Formula  System  Theory  Remark  Result
a 3-atom Fe cluster on bare Si(100), with buckled dimers (p(2×2))  lowest form found, unreacted with the surface  DFT-PBEsol  the same calculation in r2SCAN+rVV10 missed its lab check; an atom lies within the surface; may include a change of the surface itself; includes the cost of raising sunken adatoms to the surface; the intact adatom is only metastable; rests on an intact structure that is metastable against reacting with the surface; the flat form isn't level  binding energy per atom relative to isolated adatoms (positive = bound) 0.11 eV
a 6-atom Sn cluster on a free monolayer of MoS2, with one top S in 16 missing  lowest form found, unreacted with the surface  DFT-PBEsol  the same calculation in r2SCAN+rVV10 missed its lab check; each separated part has a vacancy of its own  binding energy per atom relative to isolated adatoms (positive = bound) -0.38 eV; binding energy of one atom to the rest of the adsorbed cluster, relative to an isolated adatom (positive if bound) -0.62 eV; energy to split into supported clusters of 4 and 2 atoms -0.10 eV; energy to split into supported clusters of 3 and 3 atoms 0.35 eV